Computed values

1. AlInO2 in R-3m, No. 166, copper interstitial defect (Cu_i): r2SCAN (remark: may include the filling of a band) binding energy (BE) of one additional Cu atom -2.80 eV
2. IrN2 in P21/c, interstitial Cu: r2SCAN (remark: may include the filling of a band) binding energy (BE) of one additional Cu atom -6.81 eV
3. HfNbO4 in I41md, interstitial Cu: r2SCAN (remark: may include the filling of a band) binding energy (BE) of one additional Cu atom -3.08 eV
4. NdKO2 in R-3m, No. 166, copper interstitial defect (Cu_i): r2SCAN (remark: may include the filling of a band) binding energy (BE) of one additional Cu atom -4.30 eV
5. Bi4InPd15 in P4/mmm, No. 123, copper interstitial defect (Cu_i): r2SCAN (remark: with the framework broken) binding energy (BE) of one additional Cu atom -0.78 eV
6. AlTaO4 in C2/m, interstitial Cu: r2SCAN (remark: in a cell of 24 atoms) binding energy (BE) of one additional Cu atom -3.23 eV, ΔV on adding one Cu atom 1.2 Å³
7. SrBa2B18 in P4/mmm, No. 123, copper interstitial defect (Cu_i): r2SCAN binding energy (BE) of one additional Cu atom -2.74 eV, ΔV on adding one Cu atom 6.5 Å³, change in total magnetic moment of the cell on adding one Cu atom 0.00 Bohr magnetons
8. Ta3Ge in I-4, interstitial Cu: r2SCAN binding energy (BE) of one additional Cu atom -2.88 eV, ΔV on adding one Cu atom 14.2 Å³, change in total magnetic moment of the cell on adding one Cu atom 0.00 Bohr magnetons